MoCl⁺ + OH + 2e⁻ channel in electron ionization of gas-phase MoCl(OH) / CCSD(T)//ωB97X-D3(BJ) (remark: not checked against measurements) / thermochemical threshold energy at 0 K 12.23 eV
polar orthorhombic (Pca21) ZrO2 with N on 3.12% of the anion sites and H on 3.12% of the anion sites, fully relaxed (zero stress), Zr32O60N2H2 supercell, single ferroelectric domain, Voigt axes 1 ∥ long lattice vector and 3 ∥ P counted from fluorite / PBEsol (remark: not checked against measurements) / piezoelectric constant e33 -1.18 C/m² / piezoelectric constant e31 -1.34 C/m² / piezoelectric constant e32 -1.64 C/m² / piezoelectric constant e15 -0.21 C/m² / piezoelectric constant e24 0.70 C/m²
low-density amorphous InGaZnO4 (5.53 g/cm³), O atom (bonded to 2 In and 1 Ga; 2.69 Å from the defect) at an O vacancy (charge 0; the missing O was bonded to 1 In and 2 Ga; nearest metals Ga at 1.5 Å, In at 1.7 Å, Ga at 2.5 Å, Zn at 3.3 Å and In at 3.4 Å) / LAK on r2SCAN geometries (remark: such values missed their lab check; a learned potential made the glass) / quadrupole coupling C_Q of ¹⁷O 4.57 MHz
amorphous 5:1:6 indium-gallium-zinc oxide, O atom (bonded to 2 In and 1 Zn; 2.64 Å from the defect) at an O vacancy (charge 0; the missing O was bonded to 2 In and 2 Zn; nearest metals In at 1.6 Å, Zn at 1.8 Å, Zn at 2.1 Å, In at 2.3 Å and Ga at 3.7 Å) / r2SCAN (remark: not checked against measurements; a learned potential made the glass; with the core hole its sign may differ) / initial-state O 1s binding-energy shift (relative to its element's mean in the defect-free film) -0.16 eV / initial-state O 1s binding-energy shift (relative to the same atom without the defect) 0.21 eV
bare GaAs(110), neutral C atom on As's site, 1.35 nm² simulation cell / rev-vdW-DF2//r2SCAN+rVV10 (remark: r2SCAN+rVV10 missed its lab check) / segregation energy from the sixth atomic layer to the top atomic layer (negative if favourable) 0.53 eV / segregation energy from the sixth atomic layer to the second atomic layer (negative if favourable) -0.07 eV / segregation energy from the sixth atomic layer to the third atomic layer (negative if favourable) 0.13 eV / segregation energy from the sixth atomic layer to the fourth atomic layer (negative if favourable) -0.03 eV
amorphous SiO2 with 4.1 OH per nm², carrying the product of Ru(chd)(CO)3 → Ru(chd)(CO)2* + CO, reaction Ru(chd)(CO)2* + H2 → Ru(chd)(CO)(H2)* + CO (with the co-reactant's H-H bond parted), 1.45 nm² periodic slab model / optB88-vdW//r2SCAN+rVV10 (remark: not checked against measurements; a higher saddle may lie on the way; one patch of a glass that a learned potential made; the precursor's own reaction is doubtful; the slab has a lower form) / activation barrier (from the adsorbed state) 1.39 eV / transition-state energy (relative to the separated reactants) 1.36 eV / largest barrier from a minimum on the path itself 1.53 eV
CH3NH2* → CH3* + NH2* on Co/Si-terminated CoSi(100) / rev-vdW-DF2 (remark: this method missed its lab check; only an estimate, as no saddle converged) / activation barrier from the adsorbed reactant 1.80 eV / energy of the transition state relative to the gas-phase reactant 0.36 eV
Mo3Al [Pm-3n], randomly placed Mo vacancies, 3.1 per 100 lattice sites, or 4% of the Mo sites, atoms at rest, averaged over directions / LDA + Kubo-Greenwood on PBEsol geometries (remark: not checked against measurements) / residual resistivity 134 μΩ cm / residual resistivity per defect concentration 43 μΩ cm per % of sites